Simulation summary

Calculations on Al5In2 (I4/mmm, no. 139) with r2SCAN+rVV10 yield a density of states within about 0.2 eV of the Fermi level of 0.365 states/eV per atom. Calculations on ordered InP0.5As0.5 (R3m, no. 160) with HSE03 yield a computed smallest direct gap of 0.665 eV.